First-principles data

NbN (Fm-3m), under a constant hydrostatic pressure of 4 GPa, in tension along [111], other stresses relaxed, stress and strain counted from the hydrostatic state by DFT-r2SCAN (remark: in r2SCAN the structure is unstable, or nearly so, even before it's strained) => bond distance r_Nb–N (bond with the largest elongation, ε$_{tensile}$ = 57.5%) 2.572 Å, bond distance r_Nb–N (bond with the largest elongation, ε$_{tensile}$ = 60%) 2.595 Å